- amorphous In-Ga oxide (In:Ga = 1:2), Ga atom (with a share of the trapped electrons; neighbours O at 1.84, 1.90 and 1.93 Å; nearest metal Ga at 2.64 Å; 1.62 Å from the defect) at an O vacancy (charge 0; the missing O was bonded to 1 In and 3 Ga; nearest metals Ga at 1.6 Å, Ga at 1.7 Å, Ga at 2.3 Å, In at 2.7 Å and Ga at 3.2 Å): LAK ΔSCF on r²SCAN geometries (remark: not checked against measurements; a learned potential made the glass) core-level Ga 2p binding-energy shift (relative to its element's mean in the defect-free film) -0.79 eV
- Ga-Zn-O in the amorphous phase (Ga:Zn at. ratio 5:1), Ga atom (neighbours O at 1.83, 1.85 and 1.87 Å; H at 1.55 Å; nearest metal Ga at 3.08 Å; 1.55 Å from the defect) at an O vacancy holding one H (charge -1; as H on metal; the missing O was bonded to 3 Ga and 1 Zn; nearest metals Ga at 1.6 Å, Ga at 1.7 Å, Ga at 2.3 Å, Zn at 2.6 Å and Ga at 3.4 Å): HSE06 ΔSCF on r²SCAN geometries (remark: not checked against measurements; a learned potential made the glass; metals trap two of the electrons; without the cell's charged background, about 0.2 eV higher per unit of positive charge) core-level Ga 2p binding-energy shift (relative to its element's mean in the defect-free film) -0.35 eV
- zinc-blende GaAs (space group F-43m), Re on Ga's site, charge 0, atom: Ga with 4 As at 2.45 to 2.48 Å, 4.0 Å from the defect: r²SCAN ΔSCF (remark: such values missed their lab check, which had only other elements; one k-point can split like atoms by about 0.3 eV) core-level Ga 2p binding-energy shift (relative to the perfect crystal) -0.12 eV, initial-state part of the Ga 2p shift (relative to the perfect crystal) -0.05 eV, final-state (screening) part of the Ga 2p shift (relative to the perfect crystal) -0.07 eV
- a-Ga2O3, Ga atom (with a share of the trapped electrons; neighbours O at 1.87, 1.89 and 1.96 Å; nearest metal Ga at 2.49 Å; 1.41 Å from the defect) at an O vacancy (charge 0; the missing O was bonded to 2 Ga; nearest metals Ga at 1.4 Å, Ga at 1.6 Å, Ga at 2.7 Å, Ga at 3.6 Å and Ga at 3.6 Å): HSE06 ΔSCF on r²SCAN geometries (remark: not checked against measurements; a learned potential made the glass) core-level Ga 2p binding-energy shift (relative to its element's mean in the defect-free film) -0.12 eV
- fully strained Al0.25Ga0.75N on (0001) GaN, Ga atom (bonded to 3 N at 1.88 Å; 2.0 Å from the defect's centre; 6.0 Å into the GaN from the interface at the N face (000-1) of GaN) at interstitial H (charge +1; 5.0 Å into the GaN from the interface at the Ga face (0001) of GaN) in a stack: PBEsol ΔSCF on HSE06 geometries (remark: atoms' shifts narrowly missed their lab check; one small model of the interface; the alloy is an ordered stand-in) core-level Ga 2p binding-energy shift (relative to the same atom without the defect) 1.04 eV, initial-state part of the Ga 2p shift (relative to the same atom without the defect) 1.20 eV, final-state (screening) part of the Ga 2p shift (relative to the same atom without the defect) -0.16 eV
- In-Ga-O in the amorphous phase (In:Ga at. ratio 2:1), Ga atom (neighbours O at 1.87, 1.90, 1.93 and 2.06 Å; H at 1.75 Å; nearest metal In at 3.17 Å; 1.75 Å from the defect) at an O vacancy holding two H (charge +2; as one H on metal and a hydroxyl; the missing O was bonded to 1 In and 2 Ga; nearest metals Ga at 1.8 Å, Ga at 2.0 Å, In at 2.6 Å, In at 3.3 Å and In at 3.3 Å): r²SCAN ΔSCF (remark: not checked against measurements; a learned potential made the glass; includes a lasting rearrangement of the glass; without the cell's charged background, about 0.2 eV higher per unit of positive charge) core-level Ga 2p binding-energy shift (relative to its element's mean in the defect-free film) -0.01 eV
- amorphous In-Ga-Zn oxide (In:Ga:Zn = 2:3:1), Ga atom (neighbours O at 1.82, 1.82, 1.90 and 1.92 Å; nearest metal Ga at 2.65 Å; 3.52 Å from the defect) at an O vacancy (charge +2; the missing O was bonded to 2 Ga and 1 Zn; nearest metals Ga at 2.0 Å, Zn at 2.1 Å, Zn at 2.7 Å, Ga at 3.2 Å and Ga at 3.2 Å): r²SCAN ΔSCF (remark: not checked against measurements; a learned potential made the glass; includes a lasting rearrangement of the glass; without the cell's charged background, about 0.2 eV higher per unit of positive charge) core-level Ga 2p binding-energy shift (relative to its element's mean in the defect-free film) 0.75 eV
- amorphous indium gallium zinc oxide with an atomic ratio of In:Ga:Zn = 3:2:1, Ga atom (neighbours O at 1.83, 1.84, 2.06 and 2.30 Å; H at 1.59 Å; nearest metal Zn at 3.00 Å; 1.59 Å from the defect) at an O vacancy holding one H (charge -1; as H on metal; the missing O was bonded to 2 In and 2 Ga; nearest metals Ga at 1.6 Å, In at 2.1 Å, Ga at 2.2 Å, In at 2.8 Å and Zn at 3.4 Å): LAK ΔSCF on r²SCAN geometries (remark: not checked against measurements; a learned potential made the glass; it may ionize in a larger cell; metals trap two of the electrons, and in HSE06 such forms are almost never as stable as charge +1; without the cell's charged background, about 0.2 eV higher per unit of positive charge) core-level Ga 2p binding-energy shift (relative to its element's mean in the defect-free film) -0.46 eV
- amorphous Ga-Zn oxide (Ga:Zn = 1:1), Ga atom (neighbours O at 1.81, 1.81, 1.94 and 1.99 Å; nearest metal Zn at 2.95 Å), defect-free, quenched sample 4: r²SCAN ΔSCF (remark: not checked against measurements; a learned potential made the glass) core-level Ga 2p binding-energy shift (relative to its element's mean in the defect-free film) 0.37 eV
- Ga-Zn-O in the amorphous phase (Ga:Zn at. ratio 2:1), Ga atom (neighbours O at 1.94, 1.95, 1.99 and 2.06 Å; H at 1.61 Å; nearest metal Ga at 2.77 Å; 1.61 Å from the defect) at interstitial H (charge -1; as H on metal; nearest metals Ga at 1.6 Å, Zn at 2.1 Å, Ga at 2.3 Å, Ga at 2.9 Å and Ga at 3.1 Å): r²SCAN ΔSCF (remark: not checked against measurements; a learned potential made the glass; usually not the lowest form at this charge; includes a lasting rearrangement of the glass; without the cell's charged background, about 0.2 eV higher per unit of positive charge) core-level Ga 2p binding-energy shift (relative to its element's mean in the defect-free film) -0.57 eV
- In-Ga-O in the amorphous phase (In:Ga at. ratio 1:5), Ga atom (neighbours O at 1.85, 1.85 and 1.95 Å; H at 1.54 Å; nearest metal In at 2.95 Å; 1.54 Å from the defect) at an O vacancy holding one H (charge -1; as H on metal; the missing O was bonded to 1 In and 2 Ga; nearest metals In at 1.8 Å, Ga at 2.0 Å, Ga at 2.2 Å, Ga at 3.3 Å and Ga at 3.5 Å): r²SCAN ΔSCF (remark: not checked against measurements; a learned potential made the glass; metals trap two of the electrons, and in HSE06 such forms are almost never as stable as charge +1; without the cell's charged background, about 0.2 eV higher per unit of positive charge) core-level Ga 2p binding-energy shift (relative to its element's mean in the defect-free film) -0.40 eV
- SiO2 on the polar faces of GaN, Ga atom (bonded to 2 N at 1.89 to 1.95 Å and 2 O at 1.96 to 2.00 Å; 2.0 Å from the defect's centre; 0.8 Å into the GaN from the interface at the Ga face (0001) of GaN) at an N vacancy (charge +1; 1.3 Å into the GaN from the interface at the Ga face (0001) of GaN) in a stack: HSE06 ΔSCF (remark: atoms' shifts narrowly missed their lab check; one small model of the interface; atoms move off their sites) core-level Ga 2p binding-energy shift (relative to the same atom without the defect) 0.81 eV